DFT results

With HSE03, we obtain for monoclinic HfO8TiZr2 (Pm, no. 6) a calculated direct band gap of 4.836 eV.

Calculations on orthorhombic ordered Ge0.5Si0.5O2 (Cmmm, no. 65) (ε_biax = +3% in the (001) plane) with GGA-PBEsol yield a unit cell dimension a of 6.244 angstrom, a b lattice parameter of 6.313 angstrom, a lattice parameter c of 2.742 angstrom, a mass per unit volume of 5.061 g/cm^3, an average nearest-neighbor distance ⟨d_NN⟩ of 1.823 angstrom and a shortest Si nearest-neighbour distance of 1.791 angstrom.

Calculations on trigonal ordered Si0.5Ge0.5 (P3m1, no. 156) (1 GPa) with GFN1-xTB (tight binding) yield a calculated energy band gap of 0.21 eV. When Si0.5Ge0.5 (alloy, amorphous) is measured, the optical gap is 1.45 eV (film, hydrogenated a-Si,Ge:H, about 50 at.% Ge, glow discharge, Tauc plot).

With GGA-PBEsol, we obtain for monoclinic CHf2N6Zr5 (Cm, no. 8) (ε_biax = -2.4% in the (001) plane) a calculated energy band gap of 0.00 eV.